Computed values

compound, space group, system, method, remark, vF (Fermi-surface average) [×10⁵ m/s]
Ca2MgPd2, Immm, "r2SCAN structure, axes a < b < c", r²SCAN + spin-orbit coupling, -, 7.61
BaRhGe3, I4mm, r2SCAN structure, r2SCAN, -, 6.45
Au2 Be1, I4/mmm, crystal structure from r2SCAN, LAK, -, 13.3
Nb5 P4 Pd4, I4/m, crystal structure from r2SCAN, HSE06, -, 3.98
Ga1 Pd2, Pnma, "at the r2SCAN equilibrium geometry, lattice constants ordered b < a < c", r²SCAN + spin-orbit coupling, -, 6.06
C2 Ni1 Sc1, P4/nmm, crystal structure from r2SCAN, HSE06, -, 5.41
silver antimony ditelluride (AgSbTe2), R-3m, crystal structure from r2SCAN, r²SCAN + spin-orbit coupling, "without dispersion, so weakly bound layers or chains may lie too far apart; the lattice has imaginary phonons at 295 K in one or more functionals", 5.42
HfCo6Ge6, P6/mmm, r2SCAN structure, r2SCAN, -, 3.84
SnMo6S8 Chevrel phase, -, crystal structure from r2SCAN, PBEsol, -, 1.80
Nb5Ga13, Cmmm, "r2SCAN structure, axes c < a < b", HSE06, -, 5.26
Ag1 In1 Li2, F-43m, crystal structure from r2SCAN, HSE06, -, 12.3
SrTl2, P63/mmc, r2SCAN structure, r2SCAN, -, 6.58